Li$_{2}$Ta$_{4}$O$_{11}$ (R$\bar{3}$c) was studied in the Bethe-Salpeter equation for an X-ray absorption spectrum (on r2SCAN's bands) (remark: at one of O's 3 sites), where its X-ray absorption cross section at the first maximum of the oxygen K edge from the Bethe–Salpeter equation equals 2.20 Mb.
Within DFT-r2SCAN, pyrite-type SnO2 (Pa-3) is found to have a magnetization M of 0.00 μB per atom.
LiHf$_{3}$Se$_{6}$ (P$\bar{3}$m1) was studied in r2SCAN+rVV10, where its enthalpy of formation equals -1.52 eV/atom.
Within r2SCANh, R-Nb$_{2}$O$_{5}$ is found to have an enthalpy of formation of -2.90 eV/atom. In the lab, Nb2O5 (phase not stated) shows a formation enthalpy of -462.96 kcal/mol (298 K).